DFT results

According to DFT-r2SCAN, La$_{2}$Rh$_{3}$CuGe$_{4}$ (space group P$\bar{4}$m2) has a g(E$_{F}$) of 0.63 per eV per atom.
According to DFT-r2SCAN, Nb$_{4}$Zn$_{2}$C (space group Fd$\bar{3}$m) has a g(E$_{F}$) of 0.55 per eV per atom.
At the DFT-r2SCAN level, Sc$_{2}$FeSi$_{2}$ (space group C2/m) shows a g(E$_{F}$) of 0.39 per eV per atom.
At the DFT-r2SCAN level, Sc6Co2In (space group Immm) shows a g(E$_{F}$) of 0.75 per eV per atom.
According to DFT-r2SCAN, SrScPt2 (space group P4/mmm) has a g(E$_{F}$) of 0.51 per eV per atom.
At the DFT-r2SCAN level, La2RuAl (space group Cm) shows a g(E$_{F}$) of 0.80 per eV per atom.
According to DFT-r2SCAN, Sr3Ni3Cu (space group Cmcm) has a g(E$_{F}$) of 0.64 per eV per atom.
According to DFT-r2SCAN, Mg$_{4}$Rh$_{7}$As$_{6}$ (space group Im$\bar{3}$m) has a g(E$_{F}$) of 0.33 per eV per atom.